Simulation summary

Within r²SCAN, an extra Ru atom in amorphous Sc2O3 (charge +2, mean over cells) (remark: a learned potential made the glass) is found to have a q<sub>Bader</sub>(Ru) at the starting point of migration of 1.02 e, a net magnetic moment (spin) before the hop of 1 Bohr magnetons, a first-neighbor distance of Ru at the starting point of the migration path of 2.01 angstrom and a network deformation energy of the glass in the initial configuration of the diffusion hop of 2.63 eV. A surface Ru atom (bonded to 9 Ru, and to N of the adsorbate; 1.1 Å below the adsorbate-free surface's top heavy atom; one of 2 alike) beside intact adsorbed Mo(NtBu)2(NMe2)2 on 0.25 ML O(hcp)/Ru(0001)-(2×2) (adsorbate coverage of 0.57 per nm²) was studied in r2SCAN on r2SCAN+rVV10 geometries, where its atoms-in-molecules (AIM) charge on Ru in the ground state equals 0.16 e and its net Bader charge of the core-ionized ruthenium atom, core-hole charge included equals -0.14 e.